According to scalar-relativistic Hartree-Fock, the isolated neutral Ca–Rb diatomic system (lowest electronic state found, head-on collision, by centre-of-mass energy) (remark: not checked against measurements) has a turning-point distance for a collision energy of 1 eV of 3.183 Å, a turning-point distance for a collision energy of 3 eV of 2.477 Å, a turning-point distance for a collision energy of 10 eV of 1.900 Å, a turning-point distance for a collision energy of 30 eV of 1.498 Å, a turning-point distance for a collision energy of 100 eV of 1.112 Å and a turning-point distance for a collision energy of 300 eV of 0.822 Å.
At the scalar-relativistic CCSD(T) level, an isolated pair of neutral Lu and Ir atoms (lowest electronic state found, head-on collision, by centre-of-mass energy) (remark: not checked against measurements; less sure, as one determinant describes the pair poorly) shows a turning-point distance for a collision energy of 300 eV of 0.977 Å.
According to scalar-relativistic CCSD(T), the isolated neutral O–Re diatomic system (lowest electronic state found, head-on collision, by centre-of-mass energy) (remark: not checked against measurements) has a turning-point distance for a collision energy of 300 eV of 0.677 Å, a turning-point distance for a collision energy of 1000 eV of 0.4797 Å and a turning-point distance for a collision energy of 3000 eV of 0.3264 Å.
At the scalar-relativistic r2SCAN level, an isolated pair of neutral Hf and Bi atoms (lowest electronic state found, head-on collision, by centre-of-mass energy) (remark: not checked against measurements; lacks spin-orbit coupling, which matters here) shows a turning-point distance for a collision energy of 1 eV of 2.108 Å, a turning-point distance for a collision energy of 3 eV of 2.021 Å, a turning-point distance for a collision energy of 10 eV of 1.838 Å, a turning-point distance for a collision energy of 30 eV of 1.594 Å and a turning-point distance for a collision energy of 100 eV of 1.295 Å.
At the scalar-relativistic MP2 level, the isolated neutral Y–Pb diatomic system (lowest electronic state found, head-on collision, by centre-of-mass energy) (remark: not checked against measurements; lacks spin-orbit coupling, which matters here) shows a turning-point distance for a collision energy of 1 eV of 2.205 Å, a turning-point distance for a collision energy of 3 eV of 2.067 Å, a turning-point distance for a collision energy of 10 eV of 1.840 Å, a turning-point distance for a collision energy of 30 eV of 1.576 Å and a turning-point distance for a collision energy of 100 eV of 1.261 Å.
At the scalar-relativistic ωB97M-V level, the isolated neutral Al–I diatomic system (lowest electronic state found, head-on collision, by centre-of-mass energy) (remark: not checked against measurements) shows a turning-point distance for a collision energy of 1 eV of 1.865 Å, a turning-point distance for a collision energy of 3 eV of 1.788 Å, a turning-point distance for a collision energy of 10 eV of 1.617 Å, a turning-point distance for a collision energy of 30 eV of 1.374 Å, a turning-point distance for a collision energy of 100 eV of 1.051 Å and a turning-point distance for a collision energy of 300 eV of 0.796 Å.
At the scalar-relativistic Hartree-Fock level, the isolated neutral V–Cu diatomic system (lowest electronic state found, head-on collision, by centre-of-mass energy) (remark: not checked against measurements) shows a turning-point distance for a collision energy of 3000 eV of 0.3595 Å.
At the scalar-relativistic r2SCAN level, the isolated neutral P–Tc diatomic system (lowest electronic state found, head-on collision, by centre-of-mass energy) (remark: not checked against measurements) shows a turning-point distance for a collision energy of 300 eV of 0.773 Å, a turning-point distance for a collision energy of 1000 eV of 0.532 Å and a turning-point distance for a collision energy of 3000 eV of 0.3612 Å.
At the scalar-relativistic Hartree-Fock level, the isolated neutral Sr–Nb diatomic system (lowest electronic state found, head-on collision, by centre-of-mass energy) (remark: not checked against measurements) shows a turning-point distance for a collision energy of 1 eV of 2.477 Å, a turning-point distance for a collision energy of 3 eV of 2.166 Å, a turning-point distance for a collision energy of 10 eV of 1.803 Å, a turning-point distance for a collision energy of 30 eV of 1.496 Å, a turning-point distance for a collision energy of 100 eV of 1.181 Å and a turning-point distance for a collision energy of 300 eV of 0.914 Å.
According to scalar-relativistic r2SCAN, the isolated neutral Ru–Rh diatomic system (lowest electronic state found, head-on collision, by centre-of-mass energy) (remark: not checked against measurements) has a turning-point distance for a collision energy of 1000 eV of 0.690 Å and a turning-point distance for a collision energy of 3000 eV of 0.4909 Å.
According to scalar-relativistic r2SCAN, an isolated pair of neutral Rh and W atoms (lowest electronic state found, head-on collision, by centre-of-mass energy) (remark: not checked against measurements; lacks spin-orbit coupling, which matters here) has a turning-point distance for a collision energy of 1 eV of 1.704 Å, a turning-point distance for a collision energy of 3 eV of 1.654 Å, a turning-point distance for a collision energy of 10 eV of 1.538 Å, a turning-point distance for a collision energy of 30 eV of 1.378 Å and a turning-point distance for a collision energy of 100 eV of 1.159 Å.
At the scalar-relativistic r2SCAN level, an isolated pair of neutral Si and Sr atoms (lowest electronic state found, head-on collision, by centre-of-mass energy) (remark: not checked against measurements) shows a turning-point distance for a collision energy of 1000 eV of 0.515 Å and a turning-point distance for a collision energy of 3000 eV of 0.3377 Å.
According to scalar-relativistic PBE0, the isolated neutral H–Cs diatomic system (lowest electronic state found, head-on collision, by centre-of-mass energy) (remark: not checked against measurements) has a turning-point distance for a collision energy of 1000 eV of 0.2139 Å and a turning-point distance for a collision energy of 3000 eV of 0.1138 Å.
According to scalar-relativistic CCSD(T), the isolated neutral Li–Ne diatomic system (lowest electronic state found, head-on collision, by centre-of-mass energy) (remark: not checked against measurements) has a turning-point distance for a collision energy of 1000 eV of 0.1731 Å and a turning-point distance for a collision energy of 3000 eV of 0.0871 Å.
At the scalar-relativistic ωB97M-V level, the isolated neutral H–Co diatomic system (lowest electronic state found, head-on collision, by centre-of-mass energy) (remark: not checked against measurements) shows a turning-point distance for a collision energy of 1000 eV of 0.1547 Å and a turning-point distance for a collision energy of 3000 eV of 0.0766 Å.
According to scalar-relativistic MP2, the isolated neutral Fe–Cs diatomic system (lowest electronic state found, head-on collision, by centre-of-mass energy) (remark: not checked against measurements; less sure, as one determinant describes the pair poorly; far from CCSD(T), as second order isn't enough) has a turning-point distance for a collision energy of 3 eV of 1.883 Å.